Computed values

At the TPSS level, InScKCsO4 in P-1, triclinic (remark: doubtful: it includes the strain energy of another functional's geometry) shows a mixing enthalpy with respect to P2/m K2ScInO4 and P2/m Cs2ScInO4 of 19.17 meV per atom.